DFT results

Q: What does AMSET (on r2SCAN's bands) give for Bi3SbS6 in P2_1/m?
A: The mobility of electrons in the photodiode is 36.8 cm²/(V s) and the mobility of holes in the photodiode is 6.2 cm²/(V s).

Q: What does AMSET (on HSE06's bands) give for stannite Cu2ZnSiTe4 (wavelength: 980, thickness: 1500, diameter: 30, bias: 3, gap: G0W0, bands: hse06)?
A: The mobility of electrons in the photodiode is 528.9 cm²/(V s) and the mobility of holes in the photodiode is 276.2 cm²/(V s).

Q: What does AMSET (on r2SCAN's bands) give for Ge4SiTe6 in Cc?
A: The mobility of electrons in the photodiode is 29.8 cm²/(V s) and the mobility of holes in the photodiode is 8.9 cm²/(V s).

Task: estimate the AMSET (on r2SCAN's bands) result for PbGeS3 in P2_1/c.
Answer: mobility of electrons in the photodiode 6.7 cm²/(V s) and mobility of holes in the photodiode 10.2 cm²/(V s)